First-principles data

1. SrLaAg10 in Pmmm, #47: WC density of states within about 0.4 eV of the Fermi level 0.495 states/eV per atom
2. Mg2ScNbO6 in R3, #146, Ru substituting for Nb, 1/4 substitution: PBEsol substitution energy 6.73 eV
3. Ti2CrRh in P4/mmm: vdW-DF3-opt2 density of states within about 0.2 eV of the Fermi level 0.801 states/eV per atom, mean Fermi velocity 3.155 10⁵ m/s
4. Sc3S2(0001) surface in R-3c, #167, 8.8-Å-thick slab: LDA computed band gap 0.00 eV
5. PtPd2Te3Se3 in P3m1, #156: PBEsol energy of formation -0.37 eV per atom
6. MgLaNiAl, (110) film, about 8 Å thick (on the ordered crystal's own axes): r2SCAN work function 4.05 eV
7. Cu3Au-type Pt3Pb: r2SCAN bulk modulus 192 GPa
8. LaYC4 in P4/nmm, #129: PBEsol density of states within about 0.4 eV of the Fermi level 0.277 states/eV per atom
9. SrHOI in C2/m, #12: PBEsol+D3(BJ) computed widest gap near the Fermi level 3.865 eV, computed gap between filled and empty levels 3.865 eV
10. KNaHg2Br6(11-20) surface in R-3, #148, 14.2-Å-thick slab: HSE06 ionization potential 7.43 eV
11. Al6P3AsSb2 in Pm, #6, neutral antisite P on the Al sublattice (site 5 of 6), 24-site supercell, all Δμ = 0 relative to the elemental phases: PBEsol defect formation energy 2.39 eV
12. YCu3Ga2 in P6/mmm, #191, Al substituting for Ga, 1/12 substitution: PBEsol density of states within about 0.4 eV of the Fermi level 0.467 states/eV per atom